First-principles data

Task: estimate the DFT (r2SCAN) result for germanium-doped Hf₀.₅Zr₀.₅O₂, monoclinic P21/c polymorph, 6.25% cation-site doping (clamped to the polar phase's (111) plane at +1% biaxial strain, in its own lowest orientation, one quasi-random Hf15Zr15Ge2O64 cell) (remark: not checked against measurements; the monoclinic phase is strongly distorted).
Answer: pseudocubic short-axis length 5.077 Å, intermediate axis length of the pseudocubic unit cell 5.183 Å and maximum pseudocubic lattice parameter 5.436 Å

Task: estimate the ωB97M-V//ωB97X-D3(BJ) result for gaseous FeCl2(CO)2⁺ (cation of: dicarbonyldichloroiron) (remark: a ground state's spin is unsure).
Answer: ground-state spin multiplicity (2S + 1) 6

Q: What does PBE0-D3(BJ) give for gaseous BF2(OH)?
A: The permanent electric dipole moment is 1.95 D, the E(HOMO) is -10.78 eV, the theoretical E_gap (HOMO-LUMO) is 10.30 eV, the ZPVE is 65.3 kJ mol⁻¹, the absolute entropy at 298 K (standard state) is 272 J/(mol K) and the harmonic wavenumber of the most intense infrared absorption is 1445 cm^-1.

Task: estimate the transition-state theory on rev-vdW-DF2//r²SCAN+rVV10 result for the reaction Si3H8(g) + H* → SiH3* + Si2H6(g) (exchange with a surface group; the molecule's Si atom gives one of its own H atoms to the leaving group, and takes the surface's) at a surface Si atom at a step's edge on H-covered Si(001)-2×1 with unrebonded SB steps (4.73 nm² cell) (remark: not checked against measurements).
Answer: log10(k/s⁻¹) from the adsorbed state at 800 °C 5.5 and log10(k/s⁻¹) from the adsorbed state at 1000 °C 6.6

Q: What does B2GP-PLYP-D3(BJ)//ωB97X-D3(BJ) give for gaseous FeCpH(CO)2⁻ (doublet, anion of: dicarbonyl(cyclopentadienyl)hydridoiron) (remark: spin-contaminated)?
A: The quartet-state electronic energy with respect to the doublet state is 1.53 eV.

Q: What does DFT (r2SCAN) give for (100) cleavage of LiF [#225] (cut between atomic planes 1.99 Å apart, with Li and F outermost on both sides)?
A: The rigid decohesion energy at an opening of 0.15 Å is 0.055 J/m², the rigid decohesion energy at an opening of 0.3 Å is 0.172 J/m², the rigid decohesion energy at an opening of 0.45 Å is 0.299 J/m², the rigid decohesion energy at an opening of 0.6 Å is 0.419 J/m², the rigid decohesion energy at an opening of 0.8 Å is 0.552 J/m² and the rigid decohesion energy at an opening of 1.05 Å is 0.674 J/m².

Task: estimate the r²SCAN on r²SCAN+rVV10 geometries result for a C atom (in C2H6InO3; bonded to 3 H and In) of the adsorbed product of the step O-InMe2* + O3 → O-InMe(CH2-OOOH)* (earlier: InMe3 binds at O-H and loses Me as CH4) on α-cristobalite SiO₂(101) surface with 4.9 single silanol groups per nm² (coverage 0.61 per nm²) (remark: the product may have lower forms).
Answer: net Bader charge of the carbon atom in the ground state -0.36 e, final-state partial charge on C from Bader analysis, including the charge of the core hole -1.21 e and extra electrons in the adsorbate's Bader volumes with the core hole relative to the ground state (overestimate of charge transfer) 0.11

Q: What does transition-state theory on HSE06-D3(BJ)//r²SCAN+rVV10 give for the reaction O-H* + Si(nPr)(OMe)3 → O-Si(nPr)(OMe)2* + MeOH (Si(nPr)(OMe)3 = trimethoxy(propyl)silane) on amorphous Ta₂O₅ film surface with an areal OH density of 4.7/nm² (1.27 nm² cell, gas at 10 Pa) (remark: not checked against measurements; one patch of a glass that a learned potential made; other bonds change too; the slab has a lower form)?
A: The Ea for desorption of the gaseous product (Arrhenius, 250 °C) is 0.68 eV and the lg(k_des/s⁻¹) for gaseous product desorption, T = 250 °C is 9.6.

Q: What does DFT (r2SCAN) give for an O atom (bonded to 1 In, 1 Ga and 1 Zn; 3.25 Å from the defect) at interstitial H (charge -1; as a hydroxyl; nearest metals Zn at 2.4 Å, Zn at 2.4 Å, Ga at 3.1 Å, In at 3.4 Å and Ga at 3.4 Å) in amorphous mixed oxide of indium, gallium and zinc in the atomic proportions 1:1:4 (remark: not checked against measurements; a learned potential made the glass; metals trap two of the electrons, and in HSE06 such forms are almost never as stable as charge +1; without the cell's charged background, about 0.2 eV higher per unit of positive charge; with the core hole its sign may differ)?
A: The O 1s BE shift (initial state only) vs. mean O BE of the defect-free film is -0.34 eV and the change in the atom's initial-state O 1s binding energy on introducing the defect is -0.18 eV.

Q: What does DD-PBE0 on HSE06 geometries give for Sb_Zr in monoclinic ZrO₂ (charge 0, spin 1/2, about C1 symmetry, nucleus: O with 3 Zr at 2.16 to 2.28 Å and 1 Sb at 2.23 Å, 2.23 Å from the atom with the most spin) (remark: this charge is never the stable one)?
A: The isotropic hyperfine parameter a for ¹⁷O is -46.8 MHz, the ¹⁷O anisotropic hfi parameter (A∥ − a)/2 is -14.2 MHz, the ¹⁷O nuclear quadrupole coupling e²Qq/h is -2.23 MHz and the net spin within the atom's Voronoi cell is 0.094 electrons.

Q: What does rev-vdW-DF2//r²SCAN+rVV10 give for the reaction HCl(g) → HCl(surface, split or whole) on initially bare Si0.5Ge0.5(100), with buckled dimers (p(2×2)), after adsorbing 3.3 HCl per nm² (1.23 nm² cell) (remark: r2SCAN+rVV10 missed its lab check on metals; one random arrangement of the alloy)?
A: The mean ΔE_rxn from zero up to this coverage is -2.19 eV and the mean differential reaction energy over the coverage step from 1.6 per nm² to this coverage is -2.24 eV.

Q: What does ωB97M-V/SMD//B3LYP-D4 give for the reaction Si(OH)F₂-SiH₃ + HF₂⁻ (Si-Si cleavage, aqueous, Si cluster model) (3 further explicit waters, etchant at 1 mol/L, associative path) (remark: this method missed its lab check)?
A: The electronic energy of the third intermediate relative to the separated reactants (with the bond broken and a new group on the center) is -28.1 kJ/mol, the ΔE_elec(separated reactants → TS4, H transfer) is -25.2 kJ mol⁻¹, the electronic energy of the fourth intermediate relative to the separated reactants (with the bond broken and a new group on the center) is -38.8 kJ/mol, the electronic energy of the fifth transition state relative to the separated reactants (2 H transfers) is -33.0 kJ/mol and the ΔE_elec of the product complex vs. separated reactants is -196.5 kJ mol⁻¹.